- amorphous SiCN:H with a hydrogen content of 39 at.% (simulation cell Si36N22C28H54), reaction Si-H + H2S → Si-SH + H2 of one molecule with one Si-H bond, at one 1.49 Å bond picked for a low transition state, with the attacked Si bonded to 1 H, 2 N and 1 C, and the leaving H to 1 Si, before the molecule comes: r²SCAN+rVV10 (remark: the glass is a bond-switching model) Bader charge of the attacked Si 2.89 e, Bader charge of the leaving H -0.69 e